r2SCAN meta-GGA predicts that a Ga atom (bonded to 4 O; 3.61 Å from the defect) at an O vacancy (charge 0; the missing O was bonded to 2 In and 1 Zn; nearest metals In at 1.8 Å, Zn at 2.1 Å, In at 2.5 Å, Ga at 3.1 Å and Ga at 3.6 Å) in low-density non-crystalline InGaZnO4 (mass density 5.24 g/cm³) (remark: not checked against measurements; a learned potential made the glass; with the core hole its sign may differ) has a Ga 1s XPS binding energy shift (initial-state approximation) referenced to the mean of all Ga sites in the defect-free film of 0.16 eV and an initial-state Ga 1s core-level binding energy shift relative to the same atom in the defect-free structure of 0.00 eV.